Simulation summary

formula & system & functional & remark & result \\
\hline
oxygen vacancy (V_O) close to the interface between amorphous SiO2 and amorphous InGaZnO4 (model 2) & a-SiO2 side, 3.0 Å from interface 2, site with 2 Si nearest neighbors & HSE06 & one site in one model; one charge is only metastable; this method missed its lab check & (+2/+1) charge transition level above the VBM of amorphous InGaZnO4 3.66 eV; (+2/+1) charge transition level below the CBM of amorphous InGaZnO4 -1.04 eV; (+2/+1) charge transition level above the VBM of amorphous SiO2 4.55 eV; (+2/+1) charge transition level below the CBM of amorphous SiO2 2.92 eV \\
O vacancy decorated with NH near the interface of amorphous Al2O3 on amorphous InGaZnO4 & 6.4 Å into the a-InGaZnO4 from interface 1 & HISS & one site in one model; a metastable level in HSE06; the glass itself may hold the carrier; the passivant doesn't stay bonded at the defect; includes a wider rearrangement of the stack; the same calculation in HSE06 missed its lab check & (+4/+3) charge transition level above the VBM of amorphous InGaZnO4 2.80 eV; (+3/+2) charge transition level above the VBM of amorphous InGaZnO4 3.20 eV \\